Simulation summary

[HSE06] Al2InN3 in Cmc21: calculated maximum gap around the Fermi energy = 3.343 eV, calculated HOMO-LUMO energy gap ΔEHL = 3.343 eV
[HSE06@PBE] SnSiO₄ in Cmmm, (010) surface plane, 16.3 Å film: calculated energy gap = 3.06 eV
[r2SCAN] Ga₅P₄As in R3m, (112̄0) surface plane, 7.8 Å film (remark: doubtful: it includes the strain energy of another functional's geometry): surface formation energy = 0.85 J/m^2
[PBEsol] Tc₂NbTa, (110)-oriented slab, about 9 Å thick, with Zr for the outermost Ta: DOS within ~0.2 eV of EF = 0.949 states/eV per atom